Calculated properties

Within LDA, ZrZn2Ge in I4/mmm is found to have an electronic DOS in a window of about ±0.2 eV centered on the Fermi energy of 0.504 states/eV per atom and an average electron speed at the Fermi level of 4.726 10⁵ m/s.
Sn3S2Te4 in P3m1 (at the lattice parameters of Zr3S2Te4) was studied in rVV10, where its electronic DOS in a window of about ±0.2 eV centered on the Fermi energy equals 0.614 states/eV per atom.
Within r2SCAN+SOC, NbMoW in Imma is found to have an electronic DOS in a window of about ±0.2 eV centered on the Fermi energy of 1.003 states/eV per atom.
Ti3S2Se3Te in P3m1 (+5.4% shear strain between [11-20] and [1-100]) was studied in rVV10, where its electronic DOS in a window of about ±0.2 eV centered on the Fermi energy equals 0.393 states/eV per atom, its energy relative to the unstrained structure equals 7.950 meV/atom and its shearing stress equals 2.056 GPa.
ZrMoS4 in Pm (-1.5% (001) biaxial strain) was studied in TASK, where its electronic DOS in a window of about ±0.2 eV centered on the Fermi energy equals 0.480 states/eV per atom.
Hg4SnSe5 in I4/mmm was studied in r²SCAN, where its electronic DOS in a window of about ±0.2 eV centered on the Fermi energy equals 0.250 states/eV per atom.
Within WC, NiAu2Zn in Pmmm is found to have an electronic DOS in a window of about ±0.2 eV centered on the Fermi energy of 0.501 states/eV per atom and an average electron speed at the Fermi level of 5.928 10⁵ m/s.
InGa2NAs2 in Imm2 (+3.38% shear strain between [100] and [001]) was studied in PBEsol, where its electronic DOS in a window of about ±0.2 eV centered on the Fermi energy equals 0.090 states/eV per atom, its energy relative to the unstrained structure equals 3.477 meV/atom and its shearing stress equals 1.662 GPa.
Within HISS+SOC, YRh4CuGa2 in P4/mmm is found to have an electronic DOS in a window of about ±0.2 eV centered on the Fermi energy of 0.273 states/eV per atom.
Within PBEsol, RhPtAl2 in P4/mmm is found to have an electronic DOS in a window of about ±0.2 eV centered on the Fermi energy of 0.258 states/eV per atom, an average electron speed at the Fermi level of 8.662 10⁵ m/s, a G_Hill of 87.67 GPa, a Young's modulus (Voigt–Reuss–Hill average) of 230.8 GPa, a Drude ħω_p (rms average over x, y and z) of 6.669 eV and a ħω_p,ab of 5.091 eV.
Zr2VC3 in P-3m1 (at the lattice parameters of Ta2VC3) was studied in PBEsol, where its electronic DOS in a window of about ±0.2 eV centered on the Fermi energy equals 0.377 states/eV per atom, its Drude ħω_p (rms average over x, y and z) equals 3.978 eV, its ħω_p,ab equals 3.571 eV, its Drude ħω_p (c-axis component) equals 4.686 eV, its ρ0λ averaged over transport directions equals 12.55 10⁻¹⁶ Ω m² and its ρλ figure of merit for basal-plane transport equals 15.87 10⁻¹⁶ Ω m².
V2MoTe6 in C2/m (uniaxially strained by -0.75% along [010]) was studied in rVV10 (remark: doubtful), where its electronic DOS in a window of about ±0.2 eV centered on the Fermi energy equals 0.451 states/eV per atom.
Mo2Ga2C in P63/mmc was studied in r2SCAN+rVV10+SOC, where its electronic DOS in a window of about ±0.2 eV centered on the Fermi energy equals 0.389 states/eV per atom.
Pt5AlSi in P4/mmm was studied in r2SCAN+SOC, where its electronic DOS in a window of about ±0.2 eV centered on the Fermi energy equals 0.431 states/eV per atom.
Within LDA, TiRh2Al3 in Pm is found to have an electronic DOS in a window of about ±0.2 eV centered on the Fermi energy of 0.507 states/eV per atom.
YHfPt4Si2 in P-6m2 (at the lattice parameters of YHfPt4Ga2) was studied in r²SCAN, where its electronic DOS in a window of about ±0.2 eV centered on the Fermi energy equals 0.180 states/eV per atom.
Within r²SCAN, MoPt3 in Pmmn (+0.8% (100) biaxial strain) is found to have an electronic DOS in a window of about ±0.2 eV centered on the Fermi energy of 0.677 states/eV per atom, an energy relative to the unstrained structure of 3.131 meV/atom and a mean in-plane normal stress in the tension-positive convention of 3.936 GPa.
Within HSE12s, MgZrZn in P4/nmm is found to have an electronic DOS in a window of about ±0.2 eV centered on the Fermi energy of 0.516 states/eV per atom.
GeO2 in Fm-3m was studied in LDA, where its electronic DOS in a window of about ±0.2 eV centered on the Fermi energy equals 0.076 states/eV per atom and its total energy with respect to the Pa-3 structure equals 486.0 meV/atom.
LaAgMgCd4 in P4/mmm was studied in SOGGA, where its electronic DOS in a window of about ±0.2 eV centered on the Fermi energy equals 0.704 states/eV per atom.
Within PBEsol+SOC, HfAl2 in P6/mmm is found to have an electronic DOS in a window of about ±0.2 eV centered on the Fermi energy of 0.451 states/eV per atom.
AgCuBr6 in R-3 was studied in PBEsol, where its electronic DOS in a window of about ±0.2 eV centered on the Fermi energy equals 0.968 states/eV per atom, its elastic stiffness constant C11 equals 24.57 GPa, its elastic stiffness constant C12 equals 12.34 GPa, its elastic stiffness constant C13 equals 19.98 GPa, its elastic stiffness constant C33 equals 34.15 GPa and its elastic stiffness constant C44 equals 3.72 GPa.
AsAlNP in P2221 was studied in PBEsol, where its electronic DOS in a window of about ±0.2 eV centered on the Fermi energy equals 0.135 states/eV per atom.
VGe2 in I4/mmm ([001]–[110] shear strain: +1.8%) was studied in PBEsol, where its electronic DOS in a window of about ±0.2 eV centered on the Fermi energy equals 0.426 states/eV per atom, its average electron speed at the Fermi level equals 4.839 10⁵ m/s, its energy relative to the unstrained structure equals 2.251 meV/atom and its shearing stress equals 2.786 GPa.
Within LDA, Sc4Au3 in R-3m is found to have an electronic DOS in a window of about ±0.2 eV centered on the Fermi energy of 1.137 states/eV per atom.
Within PBEsol, BaLaCd2Sn2 in P-3m1 (at the lattice parameters of BaLaAu2Sn2) is found to have an electronic DOS in a window of about ±0.2 eV centered on the Fermi energy of 0.512 states/eV per atom, a Drude ħω_p (rms average over x, y and z) of 2.990 eV, a ħω_p,ab of 3.548 eV, a Drude ħω_p (c-axis component) of 1.279 eV, a ρ0λ averaged over transport directions of 25.51 10⁻¹⁶ Ω m² and a ρλ figure of merit for basal-plane transport of 18.59 10⁻¹⁶ Ω m².
HfNbNi in Ima2 (at the lattice parameters of TaNbNi) was studied in PBEsol, where its electronic DOS in a window of about ±0.2 eV centered on the Fermi energy equals 0.941 states/eV per atom, its Drude ħω_p (rms average over x, y and z) equals 3.606 eV and its ρ0λ averaged over transport directions equals 11.73 10⁻¹⁶ Ω m².
Within vdW-DF3-opt1, D019 Ni3Sn (+0.8% (0001) biaxial strain) is found to have an electronic DOS in a window of about ±0.2 eV centered on the Fermi energy of 0.597 states/eV per atom, an energy relative to the unstrained structure of 1.432 meV/atom and a mean in-plane normal stress in the tension-positive convention of 2.469 GPa.
La2PSb in P4/mmm (at the lattice parameters of La2AsSb) was studied in LDA, where its electronic DOS in a window of about ±0.2 eV centered on the Fermi energy equals 0.121 states/eV per atom.
Within LDA, Ta4C2PS in P-6m2 is found to have an electronic DOS in a window of about ±0.2 eV centered on the Fermi energy of 0.365 states/eV per atom.
YPb2 in Cmcm was studied in r2SCAN+SOC, where its electronic DOS in a window of about ±0.2 eV centered on the Fermi energy equals 0.519 states/eV per atom.
Ba2CuO3 in Immm (+1.5% biaxial strain in the (001) plane) was studied in PBEsol, where its electronic DOS in a window of about ±0.2 eV centered on the Fermi energy equals 0.115 states/eV per atom, its energy relative to the unstrained structure equals 3.449 meV/atom and its mean in-plane normal stress in the tension-positive convention equals 2.154 GPa.